DFT results

Compound, Symmetry, Method, Result
NbSeSBr2, P-1, r²SCAN+rVV10, effective mass of electrons in the layer plane 1.5 mₑ; DOS effective mass md* of the conduction band 4.3 mₑ; conduction-band effective DOS at 300 K 2.3e+20 cm^-3; energy separation between the two lowest conduction bands 0.33 eV; mh 2.5 mₑ; in-plane hole effective mass 4.2 mₑ
CuPd6Zr, P4/mmm, r2SCAN, electronic density of states at the Fermi level N(EF) 0.65 per eV per atom
AcO2H2Cl, P21/m, HSE06, computed minimum direct band gap 6.39 eV; computed Eg^SOC 6.31 eV; computed minimum direct band gap with spin-orbit coupling 6.31 eV
Al2AuAgLa, I-4m2, r2SCAN, σ_abs/V for a small spherical nanoparticle in water at λ = 400–700 nm 28 μm²/μm³; σ_abs/V for a small spherical nanoparticle in water at λ = 700–1350 nm 5.9 μm²/μm³
Fe13O15, P-1, r²SCAN+U, number of 3d electrons per iron atom in filled states 6.0; Fe 3d-band center vs. VBM (occupied states) -4.38 eV; number of 2p electrons per oxygen atom in filled states 5.2; O 2p-band center vs. VBM (occupied states) -4.13 eV
NbTl2Br2Cl4, C2/m, r²SCAN+rVV10, NN Nb–Cl separation 2.37 angstrom; NN Nb–Br separation 2.60 angstrom; NN Tl–Br separation 3.39 angstrom
AgRb3S2, Ibam, r²SCAN+rVV10, NN Ag–S separation 2.39 angstrom; NN Rb–S separation 3.18 angstrom
HgRb2CsH5, I4/mcm, r2SCAN, average partial charge on cesium by Bader partitioning 0.78 e; average partial charge on rubidium by Bader partitioning 0.80 e; average partial charge on mercury by Bader partitioning 0.07 e; average partial charge on hydrogen by Bader partitioning -0.49 e
BaRhCu, P-6m2, r2SCAN, ε2 at 0.5 eV excluding the intraband (Drude) term 36; ε2 at 0.75 eV excluding the intraband (Drude) term 20; ε2 at 1 eV excluding the intraband (Drude) term 25; ε2 at 1.25 eV excluding the intraband (Drude) term 20; ε2 at 1.5 eV excluding the intraband (Drude) term 18; ε2 at 2 eV excluding the intraband (Drude) term 16
CoV2O10P2, P21/c, r²SCAN+U, energy offset ΔE to the next same-spin valence band 0.00 eV
C10H22O4SeSn2, P-1, r²SCAN+rVV10, energy above the convex hull 173 meV per atom; cohesive energy (E_coh) 4.15 eV/atom; ρ 2.26 g/cm^3; heat of formation with spin-orbit effects included -0.316 eV/atom
PuAgNaS3, P21/m, r2SCAN, electric field gradient Vzz at Na 0.31 ×10²¹ V/m²; electric field gradient asymmetry η at the sodium nucleus 0.30; absolute value of the nuclear quadrupole coupling constant of sodium 0.781 MHz; maximum sodium nuclear quadrupole resonance (NQR) frequency 0.397 MHz; electric field gradient Vzz at Ag -6.38 ×10²¹ V/m²; electric field gradient asymmetry η at the silver nucleus 0.18